Sr_{Pt}[0] (12-fold site) in SrPt3P (space group Pm) (relative to the pure elements, supercell of 30 atoms) was studied in DFT-r2SCAN, where its formation enthalpy equals 0.62 eV. Within r²SCAN-L, V_{As}[0] in ScNi4As2 (space group P42/mnm) (relative to the pure elements, supercell of 28 atoms) (remark: doubtful: it includes the strain energy of another functional's geometry) is found to have a formation enthalpy of 2.46 eV. Within DFT-PBEsol, Ag_{Te}[0] in Pd4Ag3Te (space group I4/mmm) (relative to the pure elements, supercell of 32 atoms) is found to have a formation enthalpy of 0.59 eV. Within vdW-DF2, V_{Ni}[0] in LaPdNiSb2 (space group P4/nmm) (relative to the pure elements, supercell of 30 atoms) (remark: doubtful: it includes the strain energy of another functional's geometry) is found to have a formation enthalpy of 0.02 eV. Hg_{i}[0] in Cd2HgZn3S6 (space group Pm) (relative to the pure elements, supercell of 24 atoms) was studied in r²SCAN+rVV10+SOC (remark: doubtful: it includes the strain energy of another functional's geometry), where its formation enthalpy equals 2.67 eV. V_{Pt}[0] (site 4 of 5) in Pt12Pd3Ga (space group P4/mmm) (relative to the pure elements, supercell of 32 atoms) was studied in DFT-r2SCAN, where its formation enthalpy equals 0.85 eV. V_{Ni}[0] in UNi4Zn (space group F-43m) (relative to the pure elements, supercell of 24 atoms) was studied in MS1 (remark: doubtful: it includes the strain energy of another functional's geometry), where its formation enthalpy equals 1.55 eV. Within DFT-HSE06, a neutral O vacancy (site 2 of 3) in BaSrSiO4 (space group P21/m) (56-atom cell, from the pure elements) is found to have a formation enthalpy of 6.03 eV. Within PBEsol+D3(BJ), Si_{Ge}[0] (6-fold site) in ordered Sn0.5Ge1.5SiN4 (space group C2/m) (relative to the pure elements, supercell of 28 atoms) (remark: doubtful: it includes the strain energy of another functional's geometry) is found to have a formation enthalpy of -2.45 eV. Within PET-OMat-S (machine-learned potential), a neutral H interstitial in MnCoNi6 (space group C2/m) (32-atom cell, from the pure elements) is found to have a formation enthalpy of 0.11 eV. Ga_{As}[0] (site 5 of 6) in Ga3Al2BAs6 (space group P3m1) (relative to the pure elements, supercell of 48 atoms) was studied in DFT (LDA) (remark: doubtful: it includes the strain energy of another functional's geometry), where its formation enthalpy equals 1.50 eV. Within vdW-DF-cx, V_{Zn}[0] (site 1 of 2) in ordered Hf0.5Ti0.5Ir2Zn (space group P4/mmm) (relative to the pure elements, supercell of 32 atoms) (remark: doubtful: it includes the strain energy of another functional's geometry) is found to have a formation enthalpy of 2.58 eV. Within DFT-PBEsol, a neutral Si vacancy (site 2 of 11) in Ge4Si11C (space group Cm) (32-atom cell, from the pure elements) is found to have a formation enthalpy of 2.56 eV. V_{In}[0] in CsK2InCl6 (space group R3) (relative to the pure elements, supercell of 40 atoms) was studied in DFT-r2SCAN, where its formation enthalpy equals 7.67 eV. Within r²SCAN+rVV10, Fe_{i}[0] in RbFeS2O8 (space group P-3) (relative to the pure elements, supercell of 36 atoms) (remark: not the ground state; doubtful: the run may have ended in a false, metastable or unconverged electronic or spin state) is found to have a formation enthalpy of 1.05 eV. As_{Al}[0] (site 4 of 6) in Al6P2As3Sb (space group Pmm2) (relative to the pure elements, supercell of 24 atoms) was studied in DFT-PBEsol, where its formation enthalpy equals 2.26 eV.